First-principles data

Within optB88-vdW on rev-vdW-DF2 geometries, an ordered monolayer of the thiol C4H10S (R-SH → RS* + ½ H2, R = butyl) on bare Co(0001) (3.81 molecules per nm², 1 per cell) (remark: not checked against measurements; uncertain by about 0.2 μB) is found to have a change in the ferromagnetic slab's spin moment on coating of -0.6 μB per molecule.